formula & space group & system & theory & remark & result \\
\hline
amorphous In-Ga-O with In:Ga = 1:2 & - & Ga atom (neighbours O at 1.85, 1.94, 2.05 and 2.05 Å; H at 1.72 Å; nearest metal Ga at 2.96 Å; 1.72 Å from the defect) at an O vacancy holding one H (charge +1; as H on metal; the missing O was bonded to 1 In and 2 Ga; nearest metals Ga at 1.9 Å, In at 2.3 Å, Ga at 2.5 Å, Ga at 2.8 Å and Ga at 3.5 Å) & LAK on r2SCAN geometries & such values missed their lab check; a learned potential made the glass & C_Q (e²qQ/h) of ⁷¹Ga 21.8 MHz; asymmetry parameter η of the electric field gradient tensor 0.60 \\
monoclinic hafnium(IV) oxide & P2_1/c & N-on-O substitution adjacent to a Ti-on-Hf substitution (NO–TiHf), charge +2, spin 1/2, on the O site with 3 Hf at a mean 2.08 Å, about C1 symmetry, nucleus: Hf with 7 O at 2.02 to 2.25 Å, 3.04 Å from the atom with the most spin & PBEsol on HSE06 geometries & - & atomic spin population (Voronoi partitioning) 0.013 electrons \\
bilayer of GaSe-type GaInS2 (S-Ga-In-S from the bottom) on GaSe midway between AbbA BccB and AbbA CaaC stacking & - & site order bottom to top, uppercase = anion, coherently strained layers & optB86b-vdW & not checked against measurements & potential step (top vacuum minus bottom vacuum) -349.2 mV \\
a-Al2O3/a-InGa3Zn2O8 stack & - & added O atom (bonded to 1 Ga at 1.90 Å, 1 Zn at 2.04 Å and 2 In at 2.25 to 2.29 Å; 6.5 Å into the amorphous InGa3Zn2O8 from the interface) at interstitial O (charge -2; 6.5 Å into the amorphous InGa3Zn2O8 from the interface) in a stack & PBEsol ΔSCF on HSE06 geometries & atoms' shifts narrowly missed their lab check; one small model of the interface; includes a wider rearrangement of the stack; atoms move off their sites & O 1s core-electron binding energy shift (ΔCEBE), zeroed at the interior average of the amorphous InGa3Zn2O8 film without the defect -0.31 eV; ΔE_init(O 1s) relative to the mean binding energy inside defect-free a-InGa3Zn2O8 -0.11 eV; core-hole relaxation contribution to the O 1s chemical shift vs. the defect-free a-InGa3Zn2O8 interior average -0.20 eV \\
3C-carborundum & F-43m & Ru-on-Si substitution (RuSi), 3C polytype, charge +1, spin 1/2, about D2d symmetry, nucleus: C with 4 Si at 1.88 to 1.89 Å, 4.75 Å from the atom with the most spin, mean of 4 alike & HSE06 & - & ¹³C hyperfine tensor eigenvalue with the smallest absolute value 2.50 MHz; middle principal component of the carbon-13 HFC tensor (ordered by magnitude) 2.55 MHz; ¹³C hyperfine tensor eigenvalue with the largest absolute value 4.94 MHz; core-polarization contribution to the ¹³C isotropic hyperfine coupling constant -0.65 MHz \\
Mo3Si & Pm-3n & La on Si's site & optB86b-vdW on r2SCAN geometries & not checked against measurements & solution energy of La relative to bulk La and bulk Si 6.05 eV \\
wurtzite AlN(0001) film sandwiched between Ti-terminated TiN(111) electrodes under short-circuit conditions & - & 8 cation planes thick, rock-salt TiN strained to fit the film, abrupt single-domain model, with 1/3 N removed for each outermost cation at its top interface, at the bottom electrode & TASK on r2SCAN+rVV10 geometries & the same calculation in r2SCAN+rVV10 missed its lab check; sensitive to spin; includes any change in the interface's bonding & change in electron barrier height on polarisation reversal (pointing away from the electrode minus towards it) -0.53 eV \\
ZrSi2 & Cmcm & Cl migration by the interstitial mechanism, at rest Cl takes a site of Si and pushes that atom out, at the highest saddle for diffusion in three dimensions, Cl next to 2 Si and 3 Zr, host Si displaced off the lattice sites & r²SCAN & - & minimum Cl-Si distance 2.13 Å; minimum Cl-Zr distance 2.43 Å; distance from Cl to the nearest occupied ideal Si lattice site 1.59 Å; Cl displacement from the center of the nearest Si vacancy 2.1 Å \\
bare non-crystalline Al2O3 & - & C atom (bonded to O and 2 C) of intact adsorbed acetylacetone (enol), areal coverage of 0.90 per square nanometer & r2SCAN ΔSCF on r2SCAN+rVV10 geometries & one small patch, and a learned potential made the glass; at best metastable, as a reacted form is lower & binding energy Eb of the carbon 1s level with respect to the vacuum level of the surface without adsorbates (calibrated to one measured line) 292.25 eV \\
a-SiO2 (4.1 OH/nm²) & - & band of the C-C stretch of CH3 bonded to C (mixed with the N-C stretch of CH3 bonded to N; N-C stretch of CH2 bonded to C and N; the higher in wavenumber of 2 such; one mode per cell) at the reacting site after the step O-H* + (O)2Hf(NEtMe)2* → (O)3Hf(NEtMe)* + HNEtMe (earlier: Hf(NEtMe)4 binds at O-H and loses NEtMe as HNEtMe, then the grafted group loses NEtMe as HNEtMe to another O-H), cell area 1.5 nm² & GGA-PBEsol & such values missed their lab check in r2SCAN+rVV10; one small patch, and a learned potential made the glass; the product may have lower forms & harmonic frequency ω 998 cm^-1 \\
a free-standing (001) film of 6 cation layers cut from antipolar orthorhombic (Pbca) ZrO2 & - & indexed on a 10.1 × 5.3 × 5.1 Å cell, bare, doped with 2 N for O and 1 O vacancy per 53 Å² cell, dopants in the outermost cation layer & PBEsol on r2SCAN+rVV10 geometries & the same calculation in r2SCAN+rVV10 missed its lab check; includes a lasting rearrangement of the host; the doped film is only metastable with the dopants in the middle; includes a rearrangement of a face with the dopants in the middle & dopant E_seg vs. mid-film position (favorable if negative) -0.524 eV per N \\
iridium & Fm-3m & decohesion at a (111) layer of vanadium atoms substituting for iridium, V areal density 3.91 nm⁻², i.e. 1 per 4 in-plane primitive cells, uncharged cell, interlayer spacing 2.22 Å at the cut & r2SCAN+rVV10 on r2SCAN geometries & not checked against measurements & Griffith work of fracture after relaxation (both fracture surfaces together) 6.21 J/m² \\